Computed values

r2SCAN+rVV10 predicts that CdGaSbTe in I212121, no. 24 has a bulk modulus of 47 GPa.
r2SCAN gives the (10-10) NaCo2Al9 surface in P6/mmm, no. 191 (NM calculation) a surface energy of 1.27 J/m2.